First-principles data

| compound | symmetry | system | theory | computed Eg [eV] |
|---|---|---|---|---|
| Ni₂ScGe₃ | I4/mmm | (001)-oriented surface, 11.9 Å film | r2SCAN | 0.00 |
| Cs3IrH6 | Fm-3m | - | LDA | 2.74 |